Calculated properties

Crystal & Space group & Case & Theory & Remark & Result \\
\hline
HF adsorbed on Ir(100) & - & - & optB88-vdW//rev-vdW-DF2 & the same calculation in rev-vdW-DF2 missed its lab check on binding energies & Gibbs free energy change on adsorption (harmonic) at 200 °C and 10 Pa 0.62 eV; Gibbs free energy change on adsorption (harmonic) at 300 °C and 10 Pa 0.78 eV; Gibbs free energy change on adsorption (harmonic) at 400 °C and 10 Pa 0.94 eV \\
a-In-Zn-O (cation ratio In:Zn = 1:3) & - & Zn atom (bonded to 4 O; 2.85 Å from the defect) at an O vacancy with one H 2.2 Å away (charge -1; as H on metal; the missing O was bonded to 1 In and 3 Zn; the metals nearest to the vacant site are Zn at 1.6 Å, In at 1.9 Å, Zn at 2.1 Å, Zn at 2.2 Å and Zn at 3.2 Å) & HSE06 on r2SCAN geometries & such values missed their lab check; a learned potential made the glass; the structure isn't a minimum in HSE06; it may ionize in a larger cell; metals trap two of the electrons, and in HSE06 such forms are almost never as stable as charge +1 & QCC C_Q for Zn-67 29.6 MHz \\
amorphous Ga-Zn oxide (Ga:Zn = 5:1) & - & Zn atom (bonded to 4 O; 3.81 Å from the defect) at an O vacancy (charge +2; the missing O was bonded to 3 Ga and 1 Zn; nearest metals Ga at 1.9 Å, Ga at 2.3 Å, Zn at 2.5 Å, Ga at 2.8 Å and Ga at 3.0 Å) & r2SCAN meta-GGA & not checked against measurements; a learned potential made the glass; includes a lasting rearrangement of the glass; without the cell's charged background, about 0.2 eV higher per unit of positive charge; with the core hole its sign may differ & initial-state Zn 1s core-level binding energy shift relative to the Zn average in the defect-free film -0.06 eV; change in the atom's initial-state Zn 1s binding energy on introducing the defect -0.21 eV \\
α-quartz SiO2 & P3221 & As on Si's site next to Ga on Si's site, charge -1, spin 1/2, about C1 symmetry, nucleus: Ga with 4 O at 1.80 to 1.82 Å, part of the defect, 3.25 Å from the atom with the most spin & r2SCAN on HSE06 geometries & this charge is never the stable one & ⁶⁹Ga quadrupole coupling constant 7.05 MHz; Voronoi spin population of the atom 0.007 electrons \\
an extra Mn atom in amorphous HfO2 & - & mean over cells' lowest sites & r2SCAN+rVV10 on r2SCAN geometries & not checked against measurements; a learned potential made the glass; an electronic state is unsure; charge or spin leaves the guest in some cells & ε(+2/+1) − E$_{v}$ 3.19 eV \\
Co & Fm-3m & S trapped at a vacancy, ferromagnetic, S next to 12 Co, including the vacancy's formation, S taken from H2S with release of H2 & r2SCAN on rescaled RPBE geometries & not checked against measurements; this functional tends to overestimate metals' moments & energy of solution ΔE$_{sol}$ (ZPE not included) 1.39 eV \\
SiC & No. 186 & interstitial sodium atom at a (0001) triple Shockley fault (3SSF) with (5,3) stacking, 4H stacking, Zhdanov indices ordered towards the Si face, total charge +1 e & r2SCAN (VASP) & not checked against measurements; uncertain by about 0.01 eV from the potential step across the fault & segregation energy E$_{fault}$ − E$_{far}$ for the lowest site near the polar fault's middle, with E$_{far}$ taken on the side where the guest's energy is lower 0.190 eV \\
TaN(100) (cubic, clean, distorted) & - & surface Ta atom (bonded to H and 5 N; 0.7 Å below the adsorbate-free surface's top heavy atom; one of 2 alike) beside intact adsorbed SiH2(NEt2)2, at a coverage of 0.65/nm² & RPBE ΔSCF on r2SCAN+rVV10 geometries & its lab check passed, but had no case like this; the thin slab distorts; the surface is metastable, as it has a lower form; the slab is probably too thin, so it may be 0.4 eV off; its calibration, in a metal, may not carry over & E$_{B}$(Ta 4f7/2) (E$_{F}$ = 0, calibrated to one experimental line) 23.60 eV \\
monoclinic ZrO2(010) between TiN(001) electrodes with 5.5 more O per nm² & - & N atom (bonded to 1 N at 1.34 Å and 3 Ti at 2.03 to 2.08 Å; 2.5 Å from the defect's centre; 0.4 Å into the electrode from the electrode's outer plane) at interstitial F (2.4 Å into the electrode from the electrode's outer plane) in a stack & LAK ΔSCF on r2SCAN geometries & atoms' shifts narrowly missed their lab check; one small model of the interface; includes a wider rearrangement of the stack; atoms move off their sites & ΔBE (N 1s, same atom, with defect minus without) 0.77 eV \\
wurtzite GaN alloyed with Li and Ta at 4.17% and 4.17% of the cation sites, respectively & - & fully relaxed, single Ga$_{44}$Li$_{2}$Ta$_{2}$N$_{48}$ SQS & DFT-LDA & not checked against measurements & clamped static relative permittivity perpendicular to the c axis 10.24; low-frequency dielectric constant for E ∥ c, clamped cell 11.62 \\
hafnium nitride HfN & No. 225 & freestanding (100) thin film (t = 1.35 nm), 6 atomic layers thick, [001] transport direction, T = 300 K & PBEsol on rescaled r2SCAN geometries & not checked against measurements & ballistic conductance per unit width G/W 14.8 G₀/nm; ballistic conductance per unit cross-sectional area 0.852 ×10¹⁵ S/m²; ballistic conductance per unit area normalised by its bulk value 0.790; conductivity normalised by its bulk value at the same constant τ 0.731 \\
Sc-doped antipolar orthorhombic Pbca HfO$_{2}$ with 12.5% Sc on the cation sites and 3.12% charge-compensating O vacancies on the O sites & - & -2% biaxial strain relative to the polar phase's (001) plane, lowest-energy orientation for this phase, one Hf$_{28}$Sc$_{4}$O$_{62}$ SQS cell & DFT-LDA & not checked against measurements & energy relative to the polar o-phase (Pca2_1) film -38.3 meV per formula unit \\
hydroxylated m-HfO$_{2}$(001) (7.6 μ-OH per nm²) & - & band of the bend of OH bonded to two Hf and Mo (the lower in wavenumber of 2 such; one mode per cell) at the reacting site after the step O-H* + MoO2Cl2 → O-MoO2Cl* + HCl, simulation cell of 1.1 nm² & DFT (PBEsol) & not checked against measurements; the product may have lower forms; less sure, as it couples to atoms that were held & integrated IR absorption intensity per cell, polarised along the surface normal 14 km/mol \\
gaseous GaMe2(NHtBu) & - & name: (tert-butylamido)dimethylgallium & binary-encounter-Bethe (BEB) theory on G0W0 levels//ωB97X-D3(BJ) & not checked against measurements & total electron-impact ionization cross section Q$_{ion}$(70 eV) 24.1 Å²; total electron-impact ionization cross section Q$_{ion}$(100 eV) 23.4 Å²; total electron-impact ionization cross section Q$_{ion}$(200 eV) 18.7 Å²; total electron-impact ionization cross section Q$_{ion}$(500 eV) 11.2 Å²; total electron-impact ionization cross section Q$_{ion}$(1000 eV) 6.87 Å² \\
clean C54-TiSi$_{2}$(001) slab & - & surface Si atom (bonded to 4 Ti, and to Si of the adsorbate; 0.1 Å above the adsorbate-free surface's top heavy atom) beside reacted SiMe3(OMe) (split into C3H9Si (on Si and Ti) and CH3O (on Ti)), at a coverage of 0.64/nm² & RPBE ΔSCF on r2SCAN+rVV10 geometries & its lab check passed, but had no case like this; the thin slab distorts; the surface is metastable, as it has a lower form; other products may be lower & E$_{B}$(Si 2p3/2) (E$_{F}$ = 0, calibrated to one experimental line) 99.24 eV; Si 2p3/2 binding energy shift relative to the substrate peak 0.16 eV \\
the gas-phase dissociative ionization e⁻ + PdCp2 → PdCp + Cp⁺ + 2 e⁻ & - & - & PBE0-D3(BJ)//ωB97X-D3(BJ) & not checked against measurements; a ground state's spin is unsure; a structure keeps a stray imaginary mode & reaction threshold energy from thermochemistry at 0 K 10.73 eV \\
clean Ta(110) & - & Si atom (bonded to 3 C and Cl) of intact adsorbed SiMe3Cl, at a coverage of 0.81/nm² & r2SCAN on r2SCAN+rVV10 geometries & at best metastable, as a reacted form is lower; a charge-transfer final state, so the main line may lie higher & net Bader charge of the core-ionized silicon atom, core-hole charge included 1.60 e; adsorbate's uptake of Bader electrons in response to core ionisation (overstates the charge transfer) 0.89 \\
tetragonal P42/nmc HfO$_{2}$ with Gd substituting 6.25% of the cation sites and charge-compensating vacancies on 1.56% of the O sites & - & +1% biaxial strain relative to the polar phase's (001) plane, lowest-energy orientation for this phase, one Hf$_{30}$Gd$_{2}$O$_{63}$ SQS cell & r2SCAN meta-GGA & the same calculation in r2SCAN+rVV10 missed its lab check; the tetragonal cell is distorted, and is tetragonal only on average & energy relative to the polar o-phase (Pca2_1) film 4.9 meV per formula unit \\
hexagonal La$_{2}$O$_{3}$ & No. 164 & C$_{O}$ defect, N↑ − N↓ equivalent to 0 μB at q = +4 and 1 μB at q = +3, higher-lying local minimum at q = +3 & HISS & it has rearranged away from the named sites; one charge is never the lowest (negative U); such values missed their lab check & E$_{em}$^vert (e⁻ capture, initial q = +4) 0.72 eV; vertical photoionization energy for electron emission from charge state +3 3.70 eV \\
clean Cu(111) & - & gain peak (mostly the C-O stretch of CO bonded to Mo; the highest in wavenumber of 3 such) in the infrared difference spectrum (after less before, reacting groups only, field normal to the surface, 20 cm-1 line width) of the step Mo(CO)6 → Mo(CO)5* + CO*, simulation cell of 0.9 nm² & r2SCAN+rVV10 & such values missed their lab check in r2SCAN+rVV10; the product may have lower forms & ω$_{harm}$ 2106 cm^-1 \\
rutile SnO$_{2}$ & No. 136 & N$_{O}$–Zn$_{Sn}$ center, ground-state structure at each charge state q & r2SCAN meta-GGA & not checked against measurements & relaxation volume of the defect with charge +2, electron chemical potential at the VBM 5.6 Å^3; ΔV$_{rel}$ (q = +2, E$_{F}$ = E$_{C}$) 22.7 Å^3 \\
parallel bilayer of GaSe-type AlSe on ZrS$_{2}$ in AbC BccB stacking & - & registry given bottom first, anions in caps, strained to a shared lattice constant a & DFT-LDA & not checked against measurements & energy relative to AbC AbbA stacking 20.84 meV per unit cell; d$_{int}$ (distance between the layers' facing atomic planes) 3.048 Å; Δφ (electrostatic potential in vacuum, above minus below) 117.2 mV; ω$_{shear}$ (rigid layers) 12.6 cm^-1; ω$_{LBM}$ (rigid layers) 35.0 cm^-1 \\
amorphous In-Zn oxide (In:Zn = 2:1) & - & O atom (bonded to 2 In and 2 Zn at 1.97 to 2.11 Å), defect-free, quenched sample 7 & HSE06 on r2SCAN geometries & such values missed their lab check; a learned potential made the glass; the sign means little, as η is near 1 & nuclear quadrupole coupling constant C_Q of ¹⁷O -1.75 MHz \\
low-density amorphous structure of InGaZnO$_{4}$ at 5.53 grams per cubic centimetre & - & O atom (neighbours Ga at 1.82 Å (which has 4 O), Ga at 1.84 Å (4 O), Zn at 1.97 Å (3 O); 2.66 Å from the defect) at an O vacancy (charge 0; the missing O was bonded to 2 Ga and 2 Zn; nearest metals Ga at 1.2 Å, Zn at 1.8 Å, Zn at 1.9 Å, Ga at 2.6 Å and Ga at 2.9 Å) & r2SCAN with a full core hole & such values missed their lab check; a learned potential made the glass & O K-edge absorption onset shift relative to the same atom without the defect 0.03 eV; defect-induced shift of the same atom's O K-edge absorption centroid -0.12 eV \\
V_O with NH added near the interface of o-HfO$_{2}$(100) on a-SiO$_{2}$ & - & 0.7 Å beyond interface 1, inside orthorhombic HfO$_{2}$ & HISS & one site in one model; not checked against measurements & free-radical NH binding energy (positive for binding), total charge +1 unchanged 3.74 eV; free-radical NH binding energy (positive for binding), total charge 0 unchanged 6.68 eV; binding energy (positive if bound) relative to a free NH radical (Fermi level at the CBM of orthorhombic HfO2) 6.68 eV \\
α-AlF$_{3}$(01$\bar{1}$2) (CN = 5 site) & - & ligand transfer F* + SiHCl(CH3)2 → H* + SiFCl(CH3)2, which hands H to a top Al atom (originally bonded to 5 F), cell area 1.92 nm² & transition-state theory on rev-vdW-DF2//r2SCAN+rVV10 & r2SCAN+rVV10 missed its lab check on barriers; a lower path may exist & log10 of the reaction rate per free site (s⁻¹) from the gas at 1 Torr and 150 °C -13.8; log10 of the reaction rate per free site (s⁻¹) from the gas at 1 Torr and 250 °C -11.2; log10 of the reaction rate per free site (s⁻¹) from the gas at 1 Torr and 350 °C -9.5; log10 of the rate constant (s⁻¹) from the adsorbed state at 150 °C -11.5; log10 of the rate constant (s⁻¹) from the adsorbed state at 250 °C -7.0; log10 of the rate constant (s⁻¹) from the adsorbed state at 350 °C -3.9 \\
gaseous PHBr & - & name: bromohydridophosphorus & binary-encounter-Bethe (BEB) theory on G0W0 levels//ωB97X-D3(BJ) & not checked against measurements & electron ionization (EI) cross-section peak energy 58 eV \\
abstraction reaction Sn(CH$_{3}$)$_{4}$ + H → Sn(CH$_{2}$)(CH$_{3}$)$_{3}$ + H$_{2}$ in the gas phase & - & - & PW6B95-D3(BJ)//ωB97X-D3(BJ) & the same calculation in ωB97M-V missed its lab check on activation energies & Δ‡H at 298 K (doublet PES, referenced to separated reactants) 30.6 kJ/mol \\
Ni & Fm-3m & free-standing 0.52 nm thick (100) film, 3 atomic layers & r2SCAN on rescaled PBEsol geometries & not checked against measurements & E − E$_{bulk}$ per atom at 0 K 0.645 eV per atom; (E − E$_{bulk}$)/A at 0 K (A the nominal surface area) 2.56 J/m² \\
Fe3 cluster adsorbed on clean NiAl(110) & - & lowest-energy structure found, unreacted with the surface & r2SCAN+rVV10 & this method missed its lab check & average adatom–adatom binding energy per atom of the cluster, isolated-adatom reference (positive = attractive) 0.18 eV; energy to remove one atom from the cluster as an isolated adatom 0.44 eV; energy per atom relative to the bulk metal 1.15 eV; energy released per atom on forming the adsorbed cluster from free gas-phase atoms (positive if exothermic) 3.73 eV \\
F-terminated Si(100)-(2×1) (one F per dimer atom) & - & O atom (in C5H2F6O2; bonded to H and C; donating an H bond to O) of reacted hexafluoroacetylacetone (enol) (inserted into a surface Si-Si bond), at a coverage of 0.85/nm² & r2SCAN ΔSCF on r2SCAN+rVV10 geometries & its lab check passed, but had no case like this; other products may be lower & O 1s core ionization energy (relative to the vacuum level of the surface with no adsorbate, calibrated using one experimental peak) 539.28 eV \\
AlP (F-43m) with C on 6.25% of the Al sites (1.5×10²¹ cm⁻³) & - & periodic array of neutral dopants, at the undoped r2SCAN lattice, no spin-orbit coupling & LAK on r2SCAN geometries & not checked against measurements & computed average minority-spin in-gap impurity band energy relative to the VBM 2.17 eV; computed bottom of the dopant-induced minority-spin band in the bandgap, referenced to the top of the valence band 1.93 eV; computed top of the spin-down (minority) in-gap impurity band, referenced to the valence band top 2.26 eV; in-gap impurity band (IB) occupancy for minority spin 3 %; C character of the minority-spin in-gap impurity band 22 %; combined contribution of the sites adjacent to the C dopant to the spin-minority defect band in the gap 40 % \\